DFT results

Calculations on NaLa2TaO6 [P21/c] with DFT-r2SCAN yield a calculated density of 6.91 g/cc, an energy above the convex hull of competing phases of -5 meV/atom and a cohesive energy of the solid of 6.75 eV per atom.